Simulation summary

## bare Mo(110) slab, surface Mo atom (bonded to 10 Mo, and to N of the adsorbate; 0.1 Å above the adsorbate-free surface's top heavy atom; one of 3 alike) beside intact adsorbed benzotriazole, surface coverage 0.89 nm⁻²
PBEsol ΔSCF on r2SCAN+rVV10 geometries results
remark: its lab check passed, but had no case like this
Mo 3d5/2 XPS peak position on a Fermi-referenced binding-energy scale calibrated with one measured line: 227.84 eV
Mo 3d5/2 CLS relative to the substrate component: -0.06 eV